Calculated properties

Q: What does r2SCAN+rVV10 give for the band of the antisymmetric Hf-Cl stretch of Cl bonded to Hf (mixed with the skeletal bend at Ga bonded to four N; one mode per cell) at the reacting site after the step N-H* + HfCl4 → N-HfCl3* + HCl on GaN(10-10) with NH2 and H coadsorbed one per site on all first-layer Ga and N atoms respectively (1.0 nm² cell) (remark: the product may have lower forms)?
A: The avg. bond length (stretching bonds) is 2.447 Å and the bond-projected interatomic force constant in Cartesian coordinates is 7.3 eV/Å².

Task: estimate the r2SCAN+rVV10 result for the band of the Mo-Cl stretch of Cl bonded to Mo (mixed with the skeletal bend at Mo bonded to three Cl and two O; one mode per cell) at the reacting site before the step O-MoOCl3* + H2S → O-MoOCl2(SH)* + HCl (earlier: MoOCl4 binds at O-H and loses Cl as HCl) on (101) surface of α-cristobalite SiO2 with 4.9 Q³ silanols/nm² (1.6 nm² cell).
Answer: avg. bond length (stretching bonds) 2.322 Å and bond-projected interatomic force constant in Cartesian coordinates 9.1 eV/Å²

Q: What does r2SCAN+rVV10 give for the band of the symmetric Ru-C stretch of C bonded to two C and three Ru (mixed with the Ru-C stretch of CH bonded to two C and Ru; one mode per cell) at the reacting site after the step C5H5* → C5H4* + H* (earlier: Cp is adsorbed alone) on uncovered (0001) face of ruthenium (1.0 nm² cell) (remark: the product may have lower forms)?
A: The avg. bond length (stretching bonds) is 2.254 Å, the bond-projected interatomic force constant in Cartesian coordinates is 3.8 eV/Å² and the contribution of the assigned motion to the band is 42 %.

Task: estimate the rev-vdW-DF2 result for the band of the O-H stretch of hydrogen-bonded OH bonded to two Zr (the higher in wavenumber of 2 such; one mode per cell) at the reacting site after the step O-H* + MoO2Cl2 → O-MoO2Cl* + HCl on hydroxylated m-ZrO2(001) with 7.5 bridging OH/nm² (1.1 nm² cell) (remark: the product may have lower forms).
Answer: avg. bond length (stretching bonds) 0.994 Å